First-principles data

Compound; Symmetry; System; Theory; Remark; Site spin magnetisation (Voronoi-cell integration) [electrons]; Local s-channel spin population (PAW-sphere projection) [electrons]; p-projected spin magnetization within the atom's PAW sphere [electrons]; d-orbital spin population in the atom's PAW sphere [electrons]
monoclinic hafnium dioxide; -; silver interstitial (Ag_i), charge 0, spin 1/2, about C1 symmetry, nucleus: Hf with 7 O at 2.03 to 2.30 Å, 4.36 Å from the atom with the most spin; HSE06; this charge is never the stable one; 0.015; 0.001; 0.001; 0.015
4H-SiC; P63mc; Hg on Si's site, 4H polytype, charge 0, spin 1, on the hexagonal site of Si, about Cs symmetry, nucleus: Si with 4 C at 1.85 to 1.89 Å, 1.85 Å from the atom with the most spin, mean of 4 alike; HSE06; -; 0.005; -0.002; -0.005; 0.008
diamond cubic elemental silicon; -; antimony-gold pair (SbSi–AuSi), charge 0, spin 1, about C3v symmetry, nucleus: Si with 4 Si at 2.36 Å, 7.69 Å from the atom with the most spin, mean of 6 alike; HSE06; the ground state is unsure; 0.014; 0.001; 0.006; 0.001